First-principles data

ZnMo2O6 [P321, trigonal]
functional: r2SCAN
modulus of rigidity: 95 GPa
Young's modulus (Y): 248 GPa

BaYCuO3 [Pnma, orthorhombic]
functional: r2SCAN
calculated density: 5.29 g/cm^3
E_compound − E_competing phases: 71 meV atom⁻¹
atomization energy per atom: 5.74 eV atom⁻¹

Cs2Se2O7 [P1, triclinic]
functional: r2SCAN
E_compound − E_competing phases: 10 meV atom⁻¹

W3Ru3Cd [Cm, monoclinic]
functional: r2SCAN
atomic volume: 15.5 A^3/atom

CaMgCu4 [F-43m]
functional: r2SCAN
atomic volume: 15.5 A^3/atom

CrRu2Rh2 [I4/mmm, tetragonal]
functional: r2SCAN
calculated density: 11.28 g/cm^3
E_compound − E_competing phases: 63 meV atom⁻¹
atomization energy per atom: 5.42 eV atom⁻¹
D(E_F): 0.80 per eV per atom

CuInGe2P4 [P-42c, tetragonal]
functional: r2SCAN+rVV10
atomic volume: 20.5 A^3/atom

MgTa2N4 [Fd-3m, cubic]
functional: r2SCAN
net magnetization: 0.00 μB/atom

Cs2TlMnBr3Cl3 [I4/mmm, tetragonal]
functional: HSE06
calculated electronic band gap: 0.65 eV

Zn2Sn2As3P [Pc, monoclinic]
functional: r2SCAN+rVV10
calculated density: 5.34 g/cm^3
E_compound − E_competing phases: 12 meV atom⁻¹
atomization energy per atom: 3.12 eV atom⁻¹

BeCoS2 [R3m, rhombohedral]
functional: r2SCAN
compression modulus: 81 GPa

ScSi2O6 [I4/mcm]
functional: r2SCAN
ΔE_f: -2.78 eV atom⁻¹

GeW2O7 [P21]
functional: r2SCAN+U+rVV10
net magnetization: 0.00 μB/atom

Co3MnSe4 [P2/m, monoclinic]
functional: r2SCAN+rVV10
remark: the magnetic order is undecided
net magnetization: 0.50 μB/atom

Y2ZnGeO6 [Pna21]
functional: r2SCAN
ΔE_f: -2.81 eV atom⁻¹

SrCoMoN3 [P21]
functional: r2SCAN+rVV10
atomic volume: 14.5 A^3/atom

BeMn4SiB4PoO12 [I-4, tetragonal]
functional: r2SCAN+U
atomic volume: 11.7 A^3/atom

ZrWO2N2 [P21, monoclinic]
functional: r2SCAN
calculated density: 8.47 g/cm^3
E_compound − E_competing phases: 202 meV atom⁻¹
atomization energy per atom: 6.72 eV atom⁻¹

SmAgUO5 [P4/nmm, tetragonal]
functional: r2SCAN
ΔE_f: -2.67 eV atom⁻¹

chalcopyrite ZnGeSb2, (110) facet
functional: r2SCAN+D4
surface energy σ: 0.67 J m⁻²

Sr2MgO2(SO4) [Pca21, orthorhombic]
functional: r2SCAN
atomic volume: 14.6 A^3/atom

Fe12ThO20 [F23]
functional: r2SCAN+U
magnetisation μ₀M with spins free to rotate: 0.00 T
net magnetization per magnetic atom after relaxation of the spin directions: 0.00 Bohr magnetons

Ti4CoIr [P4/mmm, tetragonal]
functional: r2SCAN
calculated density: 8.25 g/cm^3
E_compound − E_competing phases: 35 meV atom⁻¹
atomization energy per atom: 5.61 eV atom⁻¹
D(E_F): 0.56 per eV per atom

BPN2 [Pmn21, orthorhombic]
functional: r2SCAN
modulus of rigidity: 153 GPa
Young's modulus (Y): 365 GPa

TiV2S7 [P21/m, monoclinic]
functional: r2SCAN+rVV10
E_compound − E_competing phases: 21 meV atom⁻¹
D(E_F): 0.13 per eV per atom

LaTh3Cr8Si8 [P4/mmm, tetragonal]
functional: r2SCAN
compression modulus: 111 GPa

MgZnBi [P-3m1, trigonal]
functional: r2SCAN+rVV10
atomic volume: 27.4 A^3/atom

NbFeC2 [R-3m, rhombohedral]
functional: r2SCAN
modulus of rigidity: 189 GPa
Young's modulus (Y): 466 GPa

HfTe [R-3m]
functional: rev-vdW-DF2
net magnetization: 0.00 μB/atom

Mn2WN3 [Cm, monoclinic]
functional: r2SCAN
atomic volume: 12.4 A^3/atom

TiMo6Mn [R-3m, rhombohedral], j: 0.9, double counting: fixed, kelvin: 600
functional: PBEsol+DMFT at 600 K with J = 0.9 eV and a fixed double counting, paramagnetic
charge gap of the paramagnetic DMFT solution: 0.0 eV
mass enhancement m*/m from DFT+DMFT: 2.00
linear specific-heat coefficient γ (DMFT, per f.u.): 28.7 mJ/(mol K²)
largest long-lived local moment along one axis in paramagnetic DMFT: 1.80 Bohr magnetons
largest instantaneous local magnetic moment along one axis from DMFT: 2.73 Bohr magnetons

Nb2V5MnSiB4 [P4cc, tetragonal]
functional: r2SCAN
remark: the magnetic order is undecided
largest site-resolved magnetic moment: 1.88 Bohr magnetons
μ_0M_s: 0.04 T
magnitude of the spin polarization at the Fermi level: 30 %
magnetic energy difference ΔE = E_other − E_FM (lowest-energy other order): 2 meV per magnetic atom